| Compound | Symmetry | Case | Theory | Highest power factor over relaxation time (300 K) [×10¹⁰ W/(m K² s)] | Highest power factor over relaxation time (600 K) [×10¹⁰ W/(m K² s)] | Highest power factor over relaxation time (900 K) [×10¹⁰ W/(m K² s)] |
|---|---|---|---|---|---|---|
| Sr₂P₂TeO₉ | P1̄ | n-type carriers | HSE06+SOC | 7.0 | 12 | 15 |